Calculated properties

bixbyite In₂O₃, copper atom occupying an indium lattice site, charge 0, spin 1, on the In site with 6 O at a mean 2.18 Å, about S6 symmetry, nucleus: In with 6 O at 2.18 to 2.19 Å, 5.07 Å from the atom with the most spin, mean of 6 alike by r²SCAN on HSE06 geometries → ¹¹⁵In nuclear quadrupole coupling constant 145 MHz, spin-up minus spin-down electron count in the atom's Voronoi cell 0.000 electrons